bare Ge(100), with buckled dimers (p(2×2)), surface Ge atom (bonded to 3 Ge, and to N of the adsorbate; 0.7 Å below the adsorbate-free surface's top heavy atom) beside intact adsorbed aniline, coverage 0.78 per nm² | HSE06 ΔSCF on r²SCAN+rVV10 geometries (remark: a 3p hole stands in for the 3d one) | core-level Ge 3d5/2 binding energy (from the vacuum level of the adsorbate-free surface, calibrated to one measured line) 34.28 eV | core-level Ge 3d5/2 binding-energy shift (relative to the substrate's own line) 0.45 eV
Si0.5Ge0.5(100) with every Si–Ge dimer saturated by OH (on Si) and H (on Ge), adjacent dimers in a row oppositely oriented, surface Ge atom (bonded to 2 Si and Ge, and to O of the adsorbate; 3.0 Å below the adsorbate-free surface's top heavy atom) beside reacted MoO2Cl2 (split into Cl2MoO (on Ge and H) and O (on Ge and Si)), coverage 0.82 per nm² | HSE06 ΔSCF on r²SCAN+rVV10 geometries (remark: its lab check passed, but had no case like this; one random arrangement of the alloy; a 3p hole stands in for the 3d one; other products may be lower) | core-level Ge 3d5/2 binding energy (from the vacuum level of the adsorbate-free surface, calibrated to one measured line) 34.24 eV | core-level Ge 3d5/2 binding-energy shift (relative to the substrate's own line) 0.81 eV